Calculated properties

[r²SCAN+rVV10] LiSbBr4 in Pnna: atomic volume = 31 Å³ per atom
[r²SCAN+rVV10] YIO4 in Cmcm: calculated VBM–CBM gap = 4.0 eV
[G0W0 with spin-orbit coupling] KIBr2Cl2 in Fmmm: calculated VBM–CBM gap = 3.1 eV
[phonons alone in r²SCAN, at 300 K] ThTiGe3 in P63/mmc: electron mean free path λ at 300 K (r2SCAN) = 5.6 nm
[r²SCAN+rVV10] ScB3C3 in P63/mcm: formation energy per atom = -0.4 eV atom⁻¹
[an independent-particle absorption spectrum (r²SCAN, shifted to HSE06's gap)] 2H-MoTe2 (remark: by direct transitions alone, 0.42 eV above the indirect gap): photon energy at which the absorption coefficient reaches 1 μm⁻¹ = 1.49 eV
[HSE06] ThZnAs2 in P3m1: formation energy per atom = -0.8 eV atom⁻¹
[r²SCAN] MgAlGe in P4/nmm: atomic volume = 19 Å³ per atom
[r²SCAN+D4] YBiO2Cl2 in P21/m (remark: without LO-TO splitting): top zone-centre optical mode = 532 cm⁻¹
[rev-vdW-DF2] KMgRhF6 in F-43m, no spin: formation energy per atom = -2.6 eV atom⁻¹
[DD-r²SCANH with spin-orbit coupling] RhAsO4 in I41md: calculated VBM–CBM gap = 1.5 eV
[r²SCAN+rVV10] Ba(OH)F in Imm2: static k value = 11
[the Bethe-Salpeter equation (on r²SCAN's bands)] LiBaF3 in Pm-3m: lowest singlet exciton binding energy from the Bethe–Salpeter equation = 1.050 eV, E(first bright exciton) − E(S1) = 636 meV, singlet–triplet energy gap ΔEST = 46.7 meV
[r²SCAN] elpasolite Cs2KAlF6: atomic volume = 17 Å³ per atom
[r²SCAN] Mg5InGa in P4/mmm: formation energy per atom = -0.1 eV atom⁻¹
[r²SCAN+rVV10] Ga7As5Se2I2 in Imm2: calculated monolayer Eg,dir − Eg = 0.00 eV, single-layer E_vac − E_VBM (E_vac − EF for a metal) = 5.99 eV, vacuum level offset ΔE_vac between the two sides of an isolated layer = 0.00 eV, calculated band gap increase from bulk to freestanding monolayer = 0.27 eV, areal magnetization of an isolated monolayer = 0 μB per nm²
[PBEsol with the coupling to phonons] SrAl2Si2 in P-3m1: Sommerfeld coefficient = 2.28 mJ/(mol K²)
[HSE06] LaBiO2Te in C2/m: calculated direct gap Eg^dir = 1.96 eV
[r²SCAN] CsLiZrSe3 in Cmcm: crystal density = 4.68 g/cm^3, E_hull (compound itself excluded from the hull) = 0 meV/atom, energy of cohesion = 4.18 eV atom⁻¹
[GGA-PBE] LiSr2ReN4 in I-4: crystal density = 5.67 g/cm^3, E_hull (compound itself excluded from the hull) = 151 meV/atom, energy of cohesion = 4.91 eV atom⁻¹
[PBEsol, from the optical spectrum] MgPdCd in P4/nmm, wavelength: 800, thickness: 10: conduction-electron plasma energy = 6.32 eV
[r²SCAN] SrGaAsO in R3m: calculated Kane energy at the minimum direct band gap = 13.47 eV
[a calculation of masses (PBEsol's bands fitted to HSE06's, with spin-orbit coupling only for holes)] Li4AgCl5 in I4/mmm, carriers: both: effective mass m* of electrons along the axis of smallest mass from the HSE06 hybrid functional = 0.38 m_0, me* (HSE06, heaviest direction) = 4.10 m_0, HSE06 electron DOS mass = 0.70 m_0, assured conduction-band density of states effective mass at the HSE06 level = 0.70 m_0, HSE06 Fermi surface complexity factor for electrons = 1.4, assured n-type complexity factor calculated with the HSE06 hybrid functional = 1.4
[GGA-PBEsol] Ti2InC MAX phase: electrical resistivity of a square nanowire 8 nm wide at 300 K = 18.3 uOhm cm
[r²SCAN] Sc2AlN in P63/mmc: lowest Γ-point optical vibrational wavenumber = 87 cm⁻¹, frequency of the highest optical mode at q = 0 neglecting LO–TO splitting = 463 cm⁻¹
[r²SCAN] In4Nb2O7 in P-3m1: calculated VBM–CBM gap = 1.0 eV
[r²SCAN+rVV10] RbKPdP2 in Cmcm: crystal density = 3.68 g/cm^3, E_hull (compound itself excluded from the hull) = -15 meV/atom, energy of cohesion = 3.30 eV atom⁻¹
[r²SCAN, from the Fermi surface] Na6SnAs in P-6m2: average plasma frequency = 2.35 eV
[an optimally tuned hybrid (PBE-based)] Zn3TeO6 in R3: tuned short-range exact-exchange mixing parameter = 25.2 %, WF spread Ω for the orbital used to tune the hybrid = 0.90 Å²
[HSE06] Bi(HF2)3 in Pm-3: calculated direct gap Eg^dir = 7.34 eV, crystal density = 5.67 g/cm^3, E_hull (compound itself excluded from the hull) = 75 meV/atom
[r²SCAN] MgPtCd2 in Fm-3m: calculated VBM–CBM gap = 0.0 eV
[r²SCAN+D4] AgIF2 in R-3m: atomic volume = 21 Å³ per atom